Relaxed structures from a DFT study of La in place of Hf at the 180° domain wall on (010) in polar orthorhombic (Pca21) Hf0.5Zr0.5O2

They can include metastable forms and reference structures, such as a clean host or a free molecule. Learned potentials proposed many of the starting structures, and made any amorphous part.

The defect with the wall at one place (Hf35LaO144Zr36, charge -1), relaxed in r2SCAN+rVV10:
216
Lattice="5.0963 5.1984 0 -5.0963 5.1984 0 -0.0008 0.0003 45.0841" pbc="T T T"
O -1.319 1.54 -0.002
O 1.242 3.757 0.022
O -1.286 4.046 0.038
O 3.81 4.046 0.038
O -3.883 6.264 0.032
O 1.213 6.264 0.032
O -1.319 6.739 -0.002
O 1.242 8.955 0.023
Hf 0.009 2.531 1.199
Zr -2.503 5.293 1.217
Zr 2.593 5.293 1.217
Hf 0.009 7.73 1.199
O 1.761 1.938 2.217
O 1.761 7.136 2.217
O -0.783 5.992 2.253
O 4.314 5.992 2.253
O -0.861 3.425 2.79
O -3.412 4.505 2.835
O 1.685 4.505 2.835
O -0.861 8.623 2.79
Zr -2.597 2.772 3.853
Zr 2.499 2.772 3.853
Hf -0.051 5.081 3.87
Hf -0.051 10.279 3.87
O -1.297 1.431 4.842
O -3.861 6.427 4.839
O 1.236 6.427 4.839
O -1.297 6.63 4.842
O 1.239 3.837 5.219
O -1.291 4.019 5.218
O 3.805 4.019 5.218
O 1.239 9.036 5.219
Hf -0.031 2.469 6.184
Zr -2.578 5.384 6.191
Zr 2.518 5.384 6.191
Hf -0.031 7.668 6.184
O 1.804 1.962 7.157
O -0.734 5.939 7.183
O 4.363 5.94 7.183
O 1.804 7.16 7.157
O -0.731 3.341 7.859
O -3.29 4.559 7.884
O 1.806 4.559 7.884
O -0.731 8.54 7.859
Zr -2.572 2.784 8.852
Zr 2.524 2.784 8.852
Hf -0.025 5.069 8.858
Hf -0.026 10.267 8.858
O -1.282 1.42 9.824
O -3.847 6.436 9.823
O 1.249 6.436 9.822
O -1.282 6.619 9.824
O 1.244 3.828 10.202
O -1.288 4.029 10.2
O 3.809 4.029 10.2
O 1.245 9.027 10.202
Hf -0.037 2.48 11.173
Zr -2.584 5.372 11.19
Zr 2.512 5.372 11.19
Hf -0.037 7.678 11.173
O 1.699 1.905 12.209
O 1.699 7.104 12.209
O -0.847 6.024 12.254
O 4.249 6.024 12.254
O -0.762 3.395 12.788
O -3.314 4.534 12.824
O 1.782 4.534 12.823
O -0.762 8.594 12.788
Zr -2.478 2.691 13.825
Zr 2.618 2.691 13.825
Hf 0.033 5.131 13.844
Hf 0.033 10.33 13.844
O -1.256 1.448 15.004
O 1.241 3.664 15.01
O -1.291 4.138 15.044
O 3.804 4.139 15.043
O -3.824 6.353 15.019
O 1.272 6.353 15.019
O -1.255 6.646 15.002
O 1.241 8.862 15.009
Hf -0.057 2.657 16.236
Hf -0.057 7.855 16.235
Zr -2.648 5.115 16.263
Zr 2.448 5.115 16.263
O -1.79 3.276 17.231
O -1.791 8.473 17.228
O 0.756 4.381 17.273
O 0.753 9.582 17.269
O 0.902 1.736 17.759
O -1.645 5.921 17.808
O 3.452 5.92 17.81
O 0.904 6.934 17.757
Hf 0.052 0.117 18.901
Hf 0.052 5.316 18.902
Zr -2.497 7.624 18.884
Zr 2.6 7.62 18.884
O 1.291 3.762 19.848
O -1.243 3.974 19.839
O 3.851 3.974 19.834
O 1.291 8.958 19.837
O -1.224 1.355 20.223
O -3.789 6.382 20.213
O 1.308 6.376 20.213
O -1.225 6.556 20.216
Hf 0.037 2.73 21.215
Zr -2.518 5.008 21.223
Zr 2.588 5.009 21.228
Hf 0.037 7.933 21.213
O -1.814 3.222 22.14
O -4.393 4.488 22.147
O -1.812 8.418 22.141
O 0.733 4.463 22.183
O 0.752 1.86 22.872
O -1.764 5.835 22.89
O 3.321 5.815 22.913
O 0.775 7.046 22.85
Hf 0.09 0.125 23.908
Hf 0.079 5.351 23.884
Zr -2.477 7.603 23.885
Zr 2.646 7.592 23.884
O 1.363 8.995 24.685
O 1.348 3.818 24.812
O -1.179 3.924 24.779
O -1.193 9.115 24.814
O -3.731 6.414 25.203
O 1.339 6.435 25.229
O -1.189 6.542 25.222
O -1.183 1.31 25.278
Hf 0.074 2.764 26.188
Zr -2.421 4.989 26.186
Zr 2.575 5.001 26.205
Hf 0.083 7.945 26.171
O -4.225 4.456 26.929
O 0.639 4.579 27.096
O -1.764 3.221 27.17
O -1.694 8.545 27.237
O 0.861 2.028 27.825
O -1.845 5.841 27.937
O 2.942 5.876 27.946
O 0.601 7.203 27.981
La 0.006 0.056 28.812
Hf 0.042 5.358 28.893
Zr -2.492 7.611 28.935
Zr 2.551 7.635 28.929
O 1.264 3.841 29.834
O -1.235 3.964 29.863
O 3.756 3.841 30.022
O 1.354 8.904 30.038
O 1.255 6.382 30.297
O -1.223 6.498 30.301
O -1.329 1.409 30.359
O -3.736 6.518 30.396
Hf 0.026 2.752 31.219
Zr -2.518 5.015 31.254
Zr 2.539 5.019 31.258
Hf 0.003 7.906 31.281
O -1.8 3.272 32.267
O 0.707 4.474 32.251
O -1.822 8.445 32.308
O 0.692 9.682 32.264
O 0.657 1.898 32.988
O -1.839 5.838 32.995
O 3.233 5.831 33.002
O 0.707 7.067 32.978
Hf -0.008 0.148 33.92
Hf 0.002 5.337 33.932
Zr -2.561 7.607 33.933
Zr 2.565 7.616 33.917
O 1.268 3.807 34.908
O -1.258 3.954 34.915
O 3.836 3.955 34.921
O 1.274 8.998 34.901
O -1.282 1.36 35.325
O -3.849 6.389 35.327
O 1.252 6.395 35.321
O -1.277 6.55 35.321
Hf 0.002 2.739 36.238
Zr -2.549 5.012 36.241
Zr 2.55 5.017 36.241
Hf 0.005 7.94 36.23
O -1.835 3.243 37.238
O -1.837 8.44 37.237
O 0.703 4.457 37.264
O 0.704 9.653 37.264
O 0.671 1.872 37.95
O 0.672 7.071 37.947
O -1.865 5.83 37.974
O 3.234 5.831 37.974
Hf -0.021 0.134 38.912
Hf -0.022 5.334 38.91
Zr -2.57 7.614 38.902
Zr 2.525 7.613 38.903
O 1.25 3.782 39.912
O -1.281 3.962 39.908
O 3.816 3.963 39.909
O 1.25 8.98 39.912
O -1.298 1.38 40.285
O -3.861 6.361 40.281
O 1.235 6.361 40.28
O -1.297 6.579 40.285
Hf 0.001 2.718 41.226
Zr -2.549 5.028 41.244
Zr 2.547 5.028 41.244
Hf 0.001 7.917 41.227
O -1.693 3.323 42.315
O -1.693 8.522 42.315
O -4.241 4.339 42.366
O 0.855 4.339 42.366
O 0.718 1.788 42.854
O -1.827 5.876 42.895
O 3.269 5.876 42.895
O 0.718 6.986 42.854
Zr 2.414 2.517 43.866
Hf -0.092 5.26 43.893
Hf 5.004 5.261 43.892
Zr 2.414 7.715 43.866

The defect with the wall at one place (Hf35LaO144Zr36, charge -1), relaxed in r2SCAN+rVV10:
216
Lattice="5.0963 5.1984 0 -5.0963 5.1984 0 -0.0008 0.0003 45.0841" pbc="T T T"
Hf 0.007 2.54 1.186
Zr -2.497 5.28 1.214
Zr 2.599 5.28 1.214
Hf 0.007 7.738 1.187
O 1.742 1.922 2.179
O -0.806 6.015 2.224
O 4.293 6.013 2.22
O 1.741 7.12 2.182
O -0.954 3.462 2.707
O -0.952 8.66 2.709
O -3.503 4.475 2.76
O 1.594 4.474 2.759
Zr -2.65 2.777 3.835
Zr 2.447 2.773 3.835
Hf -0.101 5.08 3.853
Hf -0.101 10.28 3.853
O 1.195 1.225 4.784
O -1.341 1.439 4.787
O 1.193 6.424 4.789
O -1.34 6.634 4.798
O 1.176 3.842 5.168
O -1.357 4.02 5.164
O 3.74 4.014 5.164
O 1.176 9.043 5.175
Hf -0.086 2.465 6.163
Zr -2.637 5.389 6.178
Zr 2.469 5.39 6.174
Hf -0.087 7.668 6.165
O 1.765 1.981 7.091
O -0.781 5.934 7.132
O 4.345 5.909 7.096
O 1.766 7.177 7.09
O -0.822 3.351 7.801
O 1.717 4.564 7.841
O -0.799 8.537 7.824
O -3.368 4.584 7.864
Zr -2.694 2.807 8.835
Zr 2.428 2.795 8.835
Hf -0.128 5.047 8.834
Hf 4.958 5.074 8.859
O 3.684 6.602 9.635
O 1.13 6.475 9.728
O 1.144 1.284 9.764
O -1.396 6.58 9.762
O 1.14 3.857 10.173
O -1.388 3.963 10.179
O 3.681 3.984 10.154
O 1.134 9.088 10.229
Hf -0.132 2.453 11.121
Zr 2.372 5.409 11.136
Hf -0.122 7.634 11.139
Zr -2.624 5.397 11.155
O 4.176 5.943 11.88
O -0.688 5.82 12.046
O 1.716 7.177 12.121
O 1.646 1.853 12.187
O -0.908 8.371 12.776
O -0.649 3.196 12.931
O -2.991 4.521 12.895
O 1.797 4.556 12.887
Hf -0.089 5.039 13.843
La -0.052 10.342 13.761
Zr -2.598 2.763 13.879
Zr 2.446 2.787 13.885
O 1.188 6.434 14.813
O -1.312 6.557 14.784
O 1.293 1.358 14.973
O -1.401 1.493 14.988
O -1.301 4.016 15.247
O 1.177 3.899 15.251
O 3.69 3.881 15.345
O 1.284 8.989 15.309
Hf -0.049 2.492 16.232
Zr -2.586 5.378 16.208
Zr 2.471 5.383 16.204
Hf -0.072 7.645 16.17
O -0.754 5.925 17.201
O 4.357 5.915 17.215
O 1.753 7.125 17.217
O 1.775 1.953 17.259
O -0.754 3.331 17.927
O 1.792 4.56 17.946
O -0.704 8.5 17.938
O -3.28 4.566 17.952
Zr -2.612 2.78 18.867
Zr 2.514 2.791 18.883
Hf -0.049 5.06 18.882
Hf -0.039 10.25 18.87
O 1.213 1.244 19.871
O -1.321 1.399 19.851
O 1.211 6.444 19.865
O -1.315 6.59 19.858
O 1.23 3.848 20.272
O -1.299 4.002 20.271
O 3.803 4.008 20.278
O 1.236 9.037 20.275
Hf -0.051 2.457 21.18
Zr -2.597 5.38 21.192
Zr 2.502 5.385 21.192
Hf -0.049 7.658 21.188
O 1.792 1.957 22.186
O -0.748 5.939 22.213
O 4.347 5.941 22.213
O 1.79 7.154 22.187
O -0.719 3.325 22.898
O -3.281 4.566 22.925
O 1.819 4.567 22.925
O -0.718 8.524 22.901
Zr -2.573 2.783 23.854
Zr 2.522 2.782 23.853
Hf -0.027 5.061 23.861
Hf -0.028 10.261 23.862
O -1.298 1.414 24.861
O -3.864 6.434 24.858
O 1.233 6.435 24.857
O -1.298 6.612 24.861
O 1.249 3.818 25.236
O -1.284 4.033 25.232
O 3.813 4.033 25.232
O 1.249 9.017 25.237
Hf -0.048 2.478 26.177
Zr -2.596 5.367 26.194
Zr 2.5 5.367 26.194
Hf -0.049 7.676 26.176
O 1.651 1.876 27.262
O -0.897 6.052 27.312
O 4.199 6.052 27.312
O 1.65 7.074 27.261
O -0.764 3.405 27.807
O -3.314 4.521 27.848
O 1.781 4.521 27.848
O -0.764 8.603 27.807
Zr -2.464 2.68 28.818
Hf 0.043 5.132 28.844
Zr -2.464 7.878 28.817
Hf 0.043 10.331 28.844
O 1.269 3.655 30.033
O 1.269 8.854 30.033
O -1.289 1.438 30.056
O -1.263 4.129 30.067
O 3.833 4.129 30.067
O -3.857 6.348 30.071
O 1.239 6.348 30.071
O -1.289 6.636 30.056
Hf -0.058 2.663 31.233
Hf -0.058 7.862 31.234
Zr -2.642 5.101 31.252
Zr 2.454 5.101 31.252
O -1.811 3.256 32.251
O 0.733 4.401 32.288
O -1.811 8.455 32.251
O 0.733 9.599 32.288
O 0.812 1.77 32.824
O 0.812 6.968 32.824
O -1.734 5.888 32.869
O 3.362 5.888 32.869
Hf 0.002 0.114 33.905
Hf 0.001 5.312 33.905
Zr -2.548 7.621 33.888
Zr 2.548 7.621 33.888
O 1.247 3.764 34.877
O -1.285 3.966 34.873
O 3.811 3.966 34.874
O 1.247 8.962 34.877
O -1.288 1.357 35.254
O -3.854 6.374 35.252
O 1.243 6.375 35.252
O -1.288 6.556 35.254
Hf -0.018 2.726 36.219
Zr -2.567 5.01 36.226
Zr 2.529 5.01 36.226
Hf -0.018 7.924 36.219
O -1.853 3.233 37.192
O 0.684 4.454 37.218
O -1.853 8.432 37.192
O 0.684 9.653 37.218
O 0.682 1.854 37.894
O -1.856 5.834 37.919
O 3.24 5.834 37.919
O 0.682 7.052 37.894
Hf -0.024 0.126 38.894
Hf -0.024 5.325 38.894
Zr -2.574 7.61 38.887
Zr 2.522 7.61 38.887
O 1.232 3.775 39.859
O -1.299 3.958 39.857
O 3.797 3.958 39.857
O 1.232 8.974 39.859
O -1.294 1.367 40.237
O -3.859 6.365 40.235
O 1.238 6.365 40.235
O -1.294 6.565 40.237
Hf -0.013 2.716 41.208
Zr -2.562 5.022 41.225
Zr 2.534 5.022 41.225
Hf -0.013 7.914 41.208
O -1.751 3.289 42.242
O -1.751 8.488 42.243
O 0.794 4.372 42.288
O 0.795 9.57 42.288
O 0.711 1.801 42.823
O 0.71 7 42.823
O -1.833 5.86 42.859
O 3.263 5.86 42.859
Zr 2.428 2.505 43.86
Hf -0.083 5.263 43.879
Hf 5.013 5.264 43.879
Zr 2.427 7.704 43.86
O -1.291 1.533 45.044
O 1.205 3.749 45.037
O -1.291 6.731 45.044
O 1.205 8.948 45.039
O -1.323 4.042 45.053
O 3.773 4.042 45.053
O -3.855 6.257 45.078
O 1.241 6.257 45.079

The defect with the wall at one place (Hf35LaO144Zr36, charge -1), relaxed in r2SCAN+rVV10:
216
Lattice="5.0963 5.1984 0 -5.0963 5.1984 0 -0.0008 0.0003 45.0841" pbc="T T T"
O -1.275 4.043 0.008
O 3.821 4.043 0.008
O -3.846 6.264 0.017
O 1.25 6.264 0.017
Hf 0.037 2.535 1.191
Zr -2.473 5.29 1.213
Zr 2.623 5.29 1.213
Hf 0.037 7.734 1.191
O -0.76 0.802 2.239
O 1.784 1.936 2.2
O -0.76 6 2.239
O 1.784 7.135 2.2
O -0.859 3.44 2.758
O -3.409 4.497 2.806
O 1.688 4.497 2.806
O -0.859 8.638 2.758
Zr -2.579 2.773 3.844
Zr 2.517 2.773 3.844
Hf -0.033 5.084 3.861
Hf -0.033 10.282 3.861
O -1.273 1.437 4.822
O -3.837 6.426 4.819
O 1.259 6.426 4.819
O -1.273 6.635 4.822
O 1.254 3.84 5.197
O -1.277 4.021 5.195
O 3.82 4.021 5.195
O 1.254 9.038 5.197
Hf -0.011 2.471 6.176
Zr -2.558 5.386 6.183
Zr 2.538 5.386 6.183
Hf -0.011 7.669 6.176
O 1.825 1.965 7.137
O 1.824 7.164 7.137
O -0.713 0.741 7.163
O -0.712 5.939 7.162
O -0.72 3.346 7.838
O -0.72 8.545 7.837
O -3.278 4.559 7.863
O 1.817 4.559 7.863
Zr -2.558 2.784 8.845
Zr 2.538 2.785 8.844
Hf -0.012 5.071 8.85
Hf -0.012 10.27 8.85
O -1.263 1.423 9.805
O -3.829 6.437 9.801
O 1.268 6.436 9.802
O -1.263 6.622 9.802
O 1.255 3.832 10.182
O -1.276 4.028 10.181
O 3.819 4.029 10.18
O 1.255 9.03 10.181
Hf -0.021 2.482 11.165
Zr -2.568 5.374 11.181
Zr 2.527 5.373 11.183
Hf -0.022 7.68 11.164
O 1.727 1.915 12.181
O -0.818 6.014 12.224
O 4.274 6.019 12.232
O 1.725 7.112 12.183
O -0.749 3.392 12.774
O -3.305 4.536 12.804
O 1.789 4.537 12.807
O -0.754 8.592 12.77
Zr -2.468 2.69 13.819
Zr 2.621 2.696 13.822
Hf 0.039 5.135 13.838
Hf 0.041 10.328 13.836
O -1.236 1.447 14.989
O 1.238 3.671 14.997
O -1.295 4.143 15.025
O 3.799 4.142 15.021
O -3.801 6.358 14.988
O 1.295 6.351 14.994
O -1.233 6.651 14.975
O 1.241 8.86 14.983
Hf -0.051 2.659 16.228
Hf -0.05 7.859 16.227
Zr -2.653 5.115 16.258
Zr 2.455 5.117 16.263
O -1.795 3.269 17.203
O -1.793 8.466 17.202
O 0.726 9.605 17.215
O 0.762 4.374 17.267
O 0.916 1.731 17.737
O 0.935 6.922 17.725
O -1.62 5.922 17.791
O 3.465 5.901 17.817
Hf 0.084 0.104 18.91
Hf 0.073 5.333 18.887
Zr -2.483 7.62 18.874
Zr 2.641 7.603 18.878
O 1.334 8.956 19.708
O 1.328 3.787 19.84
O -1.201 3.951 19.801
O -1.215 9.141 19.838
O -3.753 6.398 20.179
O 1.318 6.416 20.212
O -1.209 6.557 20.207
O -1.202 1.325 20.261
Hf 0.051 2.76 21.204
Zr -2.442 5.001 21.199
Zr 2.557 5.003 21.217
Hf 0.064 7.939 21.184
O -4.237 4.454 21.942
O 0.638 4.573 22.117
O -1.773 3.231 22.188
O -1.699 8.55 22.257
O 0.865 2.014 22.821
O -1.842 5.847 22.94
O 2.952 5.888 22.944
O 0.603 7.197 22.985
La -0.004 0.053 23.825
Hf 0.034 5.356 23.906
Zr -2.5 7.612 23.947
Zr 2.544 7.635 23.941
O 1.255 3.836 24.845
O -1.245 3.965 24.876
O 3.747 3.841 25.036
O 1.345 8.901 25.051
O 1.247 6.378 25.306
O -1.232 6.499 25.31
O -1.338 1.408 25.37
O -3.744 6.515 25.405
Hf 0.018 2.749 26.233
Zr -2.526 5.014 26.268
Zr 2.531 5.017 26.272
Hf -0.005 7.903 26.295
O -1.807 3.269 27.278
O 0.7 4.471 27.261
O -1.829 8.441 27.32
O 0.685 9.679 27.276
O 0.655 1.896 28
O -1.841 5.835 28.007
O 3.23 5.828 28.014
O 0.705 7.064 27.988
Hf -0.008 0.146 28.934
Hf 0.001 5.335 28.946
Zr -2.562 7.603 28.947
Zr 2.564 7.613 28.931
O 1.267 3.806 29.917
O -1.258 3.949 29.923
O 3.836 3.95 29.929
O 1.273 8.998 29.91
O -1.282 1.355 30.338
O -3.848 6.39 30.34
O 1.253 6.396 30.334
O -1.275 6.543 30.334
Hf 0.001 2.739 31.249
Hf 0.004 7.939 31.242
Zr -2.549 5.008 31.253
Zr 2.549 5.013 31.253
O -1.852 3.232 32.236
O -1.854 8.429 32.235
O 0.686 4.466 32.262
O 0.687 9.662 32.262
O 0.669 1.878 32.968
O -1.867 5.82 32.993
O 3.232 5.821 32.993
O 0.67 7.077 32.965
Hf -0.005 0.141 33.927
Hf -0.006 5.341 33.926
Zr -2.553 7.605 33.917
Zr 2.542 7.604 33.918
O 1.266 3.799 34.892
O -1.266 3.942 34.889
O 3.83 3.942 34.889
O 1.266 8.996 34.892
O -1.279 1.348 35.31
O -3.843 6.392 35.307
O 1.253 6.393 35.307
O -1.279 6.547 35.309
Hf 0.001 2.737 36.227
Zr -2.548 5.008 36.233
Zr 2.548 5.008 36.233
Hf 0.001 7.935 36.228
O -1.842 3.237 37.215
O 0.694 4.46 37.24
O -1.843 8.436 37.215
O 0.694 9.659 37.241
O 0.676 1.872 37.932
O 0.676 7.07 37.932
O -1.861 5.827 37.957
O 3.235 5.827 37.958
Hf -0.013 0.134 38.904
Hf -0.013 5.333 38.905
Zr -2.562 7.611 38.897
Zr 2.535 7.611 38.897
O 1.256 3.784 39.887
O -1.275 3.959 39.885
O 3.821 3.959 39.885
O 1.256 8.982 39.887
O -1.283 1.374 40.268
O -3.847 6.366 40.264
O 1.249 6.366 40.264
O -1.283 6.572 40.268
Hf 0.01 2.719 41.217
Zr -2.54 5.027 41.234
Zr 2.557 5.027 41.234
Hf 0.01 7.918 41.217
O -1.709 3.306 42.278
O -4.259 4.36 42.326
O 0.837 4.36 42.326
O -1.709 8.505 42.278
O 0.73 1.802 42.845
O 0.73 7 42.845
O -1.815 5.865 42.883
O 3.282 5.865 42.883
Hf -0.066 0.068 43.887
Zr 2.443 2.512 43.865
Hf -0.066 5.266 43.887
Zr 2.443 7.71 43.865
O -1.283 1.538 45.066
O 1.252 3.759 45.077
O -1.283 6.736 45.066
O 1.252 8.958 45.077

The defect with the wall at one place (Hf35LaO144Zr36, charge -1), relaxed in r2SCAN+rVV10:
216
Lattice="5.0963 5.1984 0 -5.0963 5.1984 0 -0.0008 0.0003 45.0841" pbc="T T T"
O 1.236 3.756 -0.004
O -1.291 4.04 0.015
O 3.805 4.04 0.015
O -3.865 6.261 0.02
O 1.231 6.261 0.02
O 1.236 8.955 -0.004
Hf 0.021 2.532 1.194
Zr -2.488 5.29 1.215
Zr 2.608 5.29 1.215
Hf 0.021 7.73 1.194
O -0.772 0.798 2.242
O 1.774 1.939 2.203
O -0.772 5.996 2.241
O 1.774 7.137 2.203
O -0.863 3.436 2.768
O -3.414 4.5 2.814
O 1.683 4.5 2.814
O -0.863 8.634 2.768
Zr -2.587 2.774 3.848
Zr 2.509 2.774 3.848
Hf -0.041 5.083 3.867
Hf -0.041 10.282 3.867
O -1.279 1.436 4.827
O -3.844 6.429 4.823
O 1.252 6.429 4.823
O -1.279 6.635 4.827
O 1.249 3.844 5.205
O -1.282 4.019 5.203
O 3.814 4.019 5.203
O 1.249 9.042 5.205
Hf -0.014 2.47 6.181
Zr -2.561 5.391 6.187
Zr 2.535 5.391 6.187
Hf -0.014 7.669 6.181
O 1.835 1.975 7.135
O 1.835 7.173 7.136
O -0.702 0.735 7.161
O -0.702 5.934 7.161
O -0.713 3.344 7.851
O -3.272 4.567 7.877
O 1.824 4.567 7.877
O -0.713 8.542 7.851
Zr -2.564 2.796 8.852
Zr 2.533 2.796 8.852
Hf -0.016 5.069 8.859
Hf -0.016 10.267 8.859
O -1.268 1.414 9.789
O -3.832 6.456 9.786
O 1.264 6.455 9.787
O -1.268 6.612 9.789
O 1.255 3.861 10.203
O -1.278 4.009 10.201
O 3.818 4.009 10.2
O 1.255 9.059 10.203
Hf -0.007 2.468 11.164
Zr -2.555 5.399 11.172
Zr 2.542 5.399 11.172
Hf -0.007 7.666 11.163
O -0.689 0.735 12.134
O 1.849 1.981 12.108
O -0.69 5.935 12.137
O 1.846 7.178 12.111
O -0.692 3.345 12.831
O -0.693 8.543 12.829
O -3.253 4.573 12.857
O 1.843 4.571 12.857
Zr -2.546 2.795 13.838
Zr 2.551 2.794 13.837
Hf 0.003 5.074 13.844
Hf 0.001 10.274 13.843
O -1.25 1.427 14.774
O 1.286 6.447 14.784
O -3.813 6.452 14.775
O -1.245 6.624 14.782
O 1.268 3.849 15.174
O -1.266 4.028 15.169
O 3.829 4.025 15.163
O 1.266 9.046 15.173
Hf -0.003 2.484 16.158
Zr -2.549 5.391 16.17
Zr 2.551 5.381 16.172
Hf -0.002 7.68 16.157
O -0.744 0.784 17.148
O 1.787 1.95 17.138
O -0.758 5.996 17.192
O 1.779 7.13 17.153
O -0.728 3.406 17.773
O -3.269 4.537 17.793
O 1.813 4.55 17.816
O -0.739 8.594 17.761
Zr -2.489 2.738 18.817
Zr 2.619 2.734 18.822
Hf 0.047 5.106 18.836
Hf 0.043 10.314 18.822
O -1.103 1.514 19.811
O -3.684 6.336 19.857
O 1.38 6.352 19.944
O -1.137 6.687 19.91
O 1.23 3.693 20.048
O 1.195 8.891 20.002
O -1.29 4.117 20.109
O 3.79 4.146 20.054
Zr -2.57 5.278 21.245
Hf -0.052 2.615 21.267
Zr 2.489 5.191 21.267
Hf 0.018 7.771 21.289
O 1.295 1.585 22.426
O -3.643 3.999 22.414
O 3.669 6.44 22.356
O 1.311 4.18 22.531
O -1.32 6.247 22.531
O -1.298 8.793 22.467
O -1.117 3.671 22.638
O 1.144 6.704 22.626
La -0.008 0.036 23.789
Zr -2.523 2.607 23.758
Hf -0.008 5.211 23.813
Zr -2.537 7.778 23.828
O 1.165 3.711 24.935
O -1.315 4.096 25.027
O 1.293 8.81 25.041
O 3.67 3.959 25.053
O -1.316 6.605 25.095
O -1.423 1.478 25.198
O 1.147 6.289 25.209
O -3.811 6.479 25.316
Hf -0.082 7.851 26.244
Hf -0.083 2.705 26.251
Zr 2.423 5.049 26.266
Zr -2.635 5.052 26.276
O -1.855 3.265 27.307
O 0.681 4.413 27.306
O -1.852 8.43 27.309
O 0.647 9.639 27.266
O -1.827 5.858 27.948
O 0.705 7.013 27.918
O 0.66 1.839 27.96
O 3.241 5.843 27.953
Hf -0.054 0.117 28.916
Hf -0.045 5.319 28.935
Zr -2.607 7.61 28.921
Zr 2.509 7.603 28.917
O 1.218 3.781 29.924
O 3.781 3.95 29.925
O -1.31 3.95 29.923
O 1.218 8.974 29.904
O -3.901 6.367 30.322
O 1.196 6.376 30.315
O -1.333 6.544 30.311
O 3.762 6.542 30.316
Hf -0.05 2.72 31.241
Zr -2.601 5.002 31.245
Zr 2.497 5.003 31.249
Hf -0.05 7.925 31.236
O -1.896 3.221 32.232
O -1.893 8.422 32.234
O 0.643 4.448 32.262
O 0.645 9.646 32.258
O 0.633 1.863 32.958
O -1.903 5.813 32.981
O 3.195 5.813 32.985
O 0.634 7.061 32.954
Hf -0.045 0.129 33.92
Hf -0.046 5.329 33.92
Zr -2.595 7.595 33.912
Zr 2.501 7.595 33.911
O 1.227 3.787 34.89
O -1.306 3.934 34.887
O 3.79 3.934 34.888
O 1.227 8.985 34.889
O -3.883 6.381 35.302
O 1.213 6.381 35.301
O -1.319 6.539 35.304
O 3.777 6.538 35.304
Hf -0.037 2.727 36.224
Zr -2.586 5 36.231
Zr 2.51 5 36.231
Hf -0.037 7.925 36.224
O -1.876 3.23 37.214
O 0.66 4.45 37.239
O -1.876 8.428 37.214
O 0.661 9.648 37.239
O 0.645 1.863 37.929
O 0.645 7.061 37.929
O -1.892 5.82 37.955
O 3.204 5.82 37.955
Hf -0.044 0.127 38.902
Hf -0.044 5.325 38.902
Zr -2.593 7.603 38.896
Zr 2.504 7.603 38.895
O 1.227 3.776 39.888
O -1.304 3.952 39.886
O 3.792 3.952 39.886
O 1.227 8.974 39.888
O -1.312 1.368 40.267
O -3.876 6.357 40.263
O 1.22 6.357 40.263
O -1.312 6.566 40.267
Hf -0.016 2.712 41.217
Zr -2.566 5.021 41.235
Zr 2.53 5.021 41.235
Hf -0.016 7.91 41.217
O -1.731 3.301 42.281
O 0.814 4.352 42.329
O -1.731 8.5 42.281
O 0.814 9.551 42.329
O 0.711 1.795 42.845
O 0.711 6.994 42.845
O -1.835 5.859 42.885
O 3.261 5.859 42.885
Zr 2.422 2.507 43.866
Hf -0.086 5.262 43.889
Hf 5.011 5.262 43.889
Zr 2.422 7.705 43.866
O -1.3 1.535 45.068
O -1.3 6.734 45.068
